With ωB97X-D3(BJ), we obtain for gaseous CdI⁺ (singlet, cation of: cadmium monoiodide) an internuclear separation R(Cd–I) of 2.527 angstrom.